Calculated properties

GGA-PBEsol predicts that Zn2AsI (space group R3m) (+1% biaxial strain in the (0001) plane) has a unit-cell edge length a of 4.198 angstrom, a lattice constant c of 21.34 angstrom, a mass per unit volume of 5.088 g/cc, a mean nearest-neighbor separation of 2.477 angstrom, a minimum distance from As to its nearest neighbors of 2.345 angstrom and a longest center-to-vertex distance in the As coordination polyhedron of 2.425 angstrom.

GGA-PBE predicts that BaZnSe<sub>2</sub> (space group P3m1) (at 2 GPa) has a unit-cell edge length a of 4.346 angstrom, a lattice constant c of 7.914 angstrom, a mass per unit volume of 4.627 g/cc, a mean nearest-neighbor separation of 2.613 angstrom, a minimum distance from Ba to its nearest neighbors of 2.985 angstrom and a longest center-to-vertex distance in the Ba coordination polyhedron of 3.174 angstrom.

PBE+U predicts that NaMnSiO4 (space group Pnma) has a unit-cell edge length a of 10.23 angstrom, a b-axis length of 6.209 angstrom and a lattice constant c of 5.082 angstrom.

PBE+U predicts that Ag<sub>3</sub>Co<sub>3</sub>CrO<sub>8</sub> (space group R-3m) has a unit-cell edge length a of 5.749 angstrom and a lattice constant c of 17.76 angstrom.

GGA-PBE gives Ga<sub>2</sub>AlAs<sub>2</sub>Sb (space group I-4m2) (+0.5% biaxial strain in the (001) plane) a unit-cell edge length a of 4.206 angstrom, a lattice constant c of 17.54 angstrom, a mass per unit volume of 4.687 g/cc, a mean nearest-neighbor separation of 2.541 angstrom, a minimum distance from Al to its nearest neighbors of 2.511 angstrom and a longest center-to-vertex distance in the Al coordination polyhedron of 2.511 angstrom.

GGA-PBEsol predicts that β-tungsten carbide has a unit-cell edge length a of 4.345 angstrom, a mass per unit volume of 15.86 g/cc, a mean nearest-neighbor separation of 2.173 angstrom, a minimum distance from W to its nearest neighbors of 2.173 angstrom and a longest center-to-vertex distance in the W coordination polyhedron of 2.173 angstrom. In experiments on WC (Fm-3m), a = 4.22 Å (cubic, powder, X-ray diffraction). In experiments on WC (hexagonal, P-6m2), the density is 15.77 g/cm³ (X-ray density).

GGA-PBEsol predicts that CoS (space group P63/mmc) (at 2 GPa) has a unit-cell edge length a of 3.299 angstrom, a lattice constant c of 5.025 angstrom, a mass per unit volume of 6.381 g/cc, a mean nearest-neighbor separation of 2.282 angstrom and an average distance from the S site to its 6 nearest neighbors of 2.282 angstrom. In the lab, CoS (NiAs type, P63/mmc) at ambient pressure shows a = 3.367, c = 5.16 Å. In the lab, CoS (P63/mmc) at ambient pressure shows a density of 5.95 g/cm³.

LDA predicts that Ti<sub>2</sub>Fe<sub>4</sub>SnC (space group P4/mmm) has a unit-cell edge length a of 3.937 angstrom, a lattice constant c of 5.735 angstrom, a mass per unit volume of 8.405 g/cc, a mean nearest-neighbor separation of 2.394 angstrom, a minimum distance from Ti to its nearest neighbors of 2.351 angstrom and a longest center-to-vertex distance in the Ti coordination polyhedron of 2.868 angstrom.